Simulation summary

Formula & Case & Functional & Remark & Result \\
\hline
H$_{2}$ adsorbed on the clean Ti(0001) surface & adsorbed as the whole molecule, 0.84 per square nanometre & r²SCAN+rVV10 & the slab's magnetism is unchecked; the slab's magnetism is probably much exaggerated; at best metastable, as a reacted form is lower in r2SCAN+rVV10 & shortest adsorbate–surface H–Ti distance 1.93 Å; largest H-H bond length change, adsorbed minus free molecule 0.111 Å \\
SiHMe3 adsorbed on bare C54-TiSi2(001) & adsorbed as the whole molecule, 0.64 per square nanometre & rev-vdW-DF2 & the thin slab distorts; the surface is metastable, as it has a lower form; at best metastable, as a reacted form is lower in r2SCAN+rVV10 & shortest adsorbate–surface H–Ti distance 1.93 Å \\
SiH$_{4}$ adsorbed on chlorinated rutile TiO$_{2}$(110) with 2.6 terminal and 2.6 bridging Cl per nm² & adsorbed as the whole molecule, 0.87 per square nanometre & r²SCAN+rVV10 & at best metastable, as a reacted form is lower in r2SCAN+rVV10 & shortest adsorbate–surface H–Ti distance 2.19 Å; largest change in d(Si–H) from the free to the adsorbed molecule 0.019 Å \\
atomic H adsorbed on bare TiN(111), ending in Ti & coverage 1.08 per nm² & rev-vdW-DF2 & - & shortest adsorbate–surface H–Ti distance 1.98 Å \\
Ti(N(CH3)2)3Cp adsorbed on Si-terminated TiSi(210) (axes b < c < a) & - & rev-vdW-DF2 & - & shortest H-Ti distance (adsorbate H, surface Ti) 2.13 Å; max. Ti-N bond length (adsorbate) 1.98 Å; max. C-N bond length (adsorbate) 1.46 Å; max. Ti-C bond length (adsorbate) 2.43 Å; length of the longest C-C bond within the adsorbed species 1.42 Å \\